First-principles data

Calculations on NaCuThTe3 (No. 63) with r2SCAN+rVV10 yield a band centre from the valence band top (filled shells, Te 5s) of -10.58 eV, an electrons per atom (filled shells, Te 5p) of 4.6 and a band centre from the valence band top (filled shells, Te 5p) of -2.18 eV.
With r2SCAN+rVV10, we obtain for Tl4Ag6S5 (P31m) a band centre from the valence band top (filled shells, S 3p) of -2.58 eV.
Calculations on Rb2Pb2Se2S (No. 12) with r2SCAN+rVV10 yield a band centre from the valence band top (filled shells, Se 4p) of -1.96 eV, an electrons per atom (filled shells, S 3p) of 5.0 and a band centre from the valence band top (filled shells, S 3p) of -1.46 eV.
Calculations on Tl3CeU2Te6 (No. 12) with r2SCAN+rVV10 yield a band centre from the valence band top (filled shells, Te 5p) of -2.71 eV.
With r2SCAN+rVV10, we obtain for K2UTe3 (No. 12) a band centre from the valence band top (filled shells, Te 5s) of -10.26 eV, an electrons per atom (filled shells, Te 5p) of 4.7 and a band centre from the valence band top (filled shells, Te 5p) of -1.82 eV.
With r2SCAN+rVV10, we obtain for Tl5AgI6 (No. 12) a band centre from the valence band top (filled shells, I 5p) of -1.78 eV.
With r2SCAN+U+rVV10, we obtain for CsPb2MnCl8 (No. 2) a band centre from the valence band top (filled shells, Mn 3d) of -3.67 eV, an electrons per atom (filled shells, Cl 3p) of 5.5 and a band centre from the valence band top (filled shells, Cl 3p) of -1.83 eV.
Calculations on K4SnTe2Se2 (Pnma) with r2SCAN+rVV10 yield a band centre from the valence band top (filled shells, Te 5s) of -9.75 eV, an electrons per atom (filled shells, Te 5p) of 4.9, a band centre from the valence band top (filled shells, Te 5p) of -0.93 eV, an electrons per atom (filled shells, Se 4p) of 4.9 and a band centre from the valence band top (filled shells, Se 4p) of -1.19 eV.
With r2SCAN meta-GGA, we obtain for CrThSe3 (No. 62) a band centre from the valence band top (filled shells, Se 4p) of -3.55 eV.
Calculations on LaAgTe2 (No. 14) with r2SCAN+rVV10 yield a band centre from the valence band top (filled shells, Te 5s) of -10.53 eV, an electrons per atom (filled shells, Te 5p) of 4.6 and a band centre from the valence band top (filled shells, Te 5p) of -2.03 eV.
With r2SCAN+rVV10, we obtain for Ba2NiZrS5 (No. 36) a band centre from the valence band top (filled shells, S 3p) of -2.85 eV.
With r2SCAN+rVV10, we obtain for Tl2HgI8 (C2/m) a band centre from the valence band top (filled shells, I 5p) of -1.46 eV.
Calculations on Ba2U3S9 (C2/c) with r2SCAN+rVV10 yield a band centre from the valence band top (filled shells, S 3p) of -2.53 eV.
Calculations on Na2HgGeS4 (No. 82) with r2SCAN+rVV10 yield a band centre from the valence band top (filled shells, S 3p) of -1.77 eV.
Calculations on K2PbSnCl6 (No. 146) with r2SCAN+rVV10 yield a band centre from the valence band top (filled shells, Sn 5s) of -4.51 eV, an electrons per atom (filled shells, Sn 5p) of 1.4, an electrons per atom (filled shells, Cl 3p) of 5.6 and a band centre from the valence band top (filled shells, Cl 3p) of -2.47 eV.
With r2SCAN+rVV10, we obtain for CsTl3Br8 (No. 164) a band centre from the valence band top (filled shells, Br 4p) of -0.94 eV.
With r2SCAN+rVV10, we obtain for NaCeBrCl4 (C2/m) a band centre from the valence band top (filled shells, Cl 3p) of -1.30 eV.
With r2SCAN+rVV10, we obtain for PbTe (Cm) a band centre from the valence band top (filled shells, Te 5p) of -1.91 eV.
With r2SCAN+rVV10, we obtain for Tl6I5Cl (No. 12) a band centre from the valence band top (filled shells, Cl 3p) of -2.55 eV.
With r2SCAN+rVV10, we obtain for Tl5ICl4 (C2/m) a band centre from the valence band top (filled shells, Cl 3p) of -2.30 eV.
With r2SCAN+rVV10, we obtain for NaCdInBr4 (No. 11) a band centre from the valence band top (filled shells, Br 4p) of -2.10 eV.
Calculations on CsGdCdS3 (No. 63) with r2SCAN+rVV10 yield a band centre from the valence band top (filled shells, Cd 4d) of -7.70 eV, an electrons per atom (filled shells, S 3p) of 5.0 and a band centre from the valence band top (filled shells, S 3p) of -1.47 eV.
With r2SCAN+U+rVV10, we obtain for Ga2VCl8 (No. 15) a band centre from the valence band top (filled shells, Cl 3p) of -3.31 eV.
With r2SCAN+rVV10, we obtain for Na3Ba2PaTe6 (C2/m) a band centre from the valence band top (filled shells, Te 5s) of -9.67 eV, an electrons per atom (filled shells, Te 5p) of 4.9 and a band centre from the valence band top (filled shells, Te 5p) of -1.28 eV.
With r2SCAN meta-GGA, we obtain for LiAg2InCl6 (R3) a band centre from the valence band top (filled shells, Cl 3p) of -2.59 eV.
With r2SCAN meta-GGA, we obtain for Na2CeCu2Se4 (No. 12) a band centre from the valence band top (filled shells, Se 4p) of -2.96 eV.
With r2SCAN meta-GGA, we obtain for YCu3Te3 (No. 58) a band centre from the valence band top (filled shells, Te 5p) of -3.62 eV.
Calculations on RbAgPu2S4 (No. 63) with r2SCAN+rVV10 yield a band centre from the valence band top (filled shells, Pu 5f) of -1.18 eV, an electrons per atom (filled shells, S 3p) of 4.7 and a band centre from the valence band top (filled shells, S 3p) of -3.43 eV.
With r2SCAN+rVV10, we obtain for Rb3NaPa2Te6 (No. 12) a band centre from the valence band top (filled shells, Te 5s) of -10.58 eV, an electrons per atom (filled shells, Te 5p) of 4.7 and a band centre from the valence band top (filled shells, Te 5p) of -2.20 eV.
With r2SCAN+rVV10, we obtain for RbSn3As3 (No. 62) a band centre from the valence band top (filled shells, As 4s) of -10.69 eV, an electrons per atom (filled shells, As 4p) of 3.7 and a band centre from the valence band top (filled shells, As 4p) of -2.85 eV.
Calculations on LaAg2MnCl8 (No. 2) with r2SCAN+U+rVV10 yield a band centre from the valence band top (filled shells, Mn 3d) of -4.04 eV, an electrons per atom (filled shells, Cl 3p) of 5.5 and a band centre from the valence band top (filled shells, Cl 3p) of -2.55 eV.
Calculations on RbBaNbSe4 (No. 11) with r2SCAN+rVV10 yield a band centre from the valence band top (filled shells, Se 4p) of -1.58 eV.